Calculated properties

Compound	Symmetry	Theory	Result
CuNiRh4	#123	r2SCAN meta-GGA	EFG V_zz (Ni) -3.15 ×10²¹ V/m²; nickel electric field gradient (EFG) asymmetry parameter 0.00; magnitude of the Ni quadrupole coupling constant 12.3 MHz; highest zero-field quadrupole resonance frequency of the Ni nuclei 6.17 MHz; EFG V_zz (Cu) 0.40 ×10²¹ V/m²; copper electric field gradient (EFG) asymmetry parameter 0.00
Bi3La2Y	#139	r2SCAN+rVV10	EFG V_zz (La) 1.32 ×10²¹ V/m²; lanthanum electric field gradient (EFG) asymmetry parameter 0.00; magnitude of the La quadrupole coupling constant 6.59 MHz; highest zero-field quadrupole resonance frequency of the La nuclei 1.41 MHz; EFG V_zz (Y) -2.32 ×10²¹ V/m²; yttrium electric field gradient (EFG) asymmetry parameter 0.00
AlBaMgSi2	#119	r2SCAN meta-GGA	EFG V_zz (Ba) 6.40 ×10²¹ V/m²; barium electric field gradient (EFG) asymmetry parameter 0.00; magnitude of the Ba quadrupole coupling constant 36.5 MHz; highest zero-field quadrupole resonance frequency of the Ba nuclei 18.3 MHz; EFG V_zz (Mg) -0.37 ×10²¹ V/m²; magnesium electric field gradient (EFG) asymmetry parameter 0.00
In2S3	I41md	r2SCAN+rVV10	EFG V_zz (In) -10.6 ×10²¹ V/m²; indium electric field gradient (EFG) asymmetry parameter 0.63; magnitude of the In quadrupole coupling constant 197 MHz; highest zero-field quadrupole resonance frequency of the In nuclei 31.8 MHz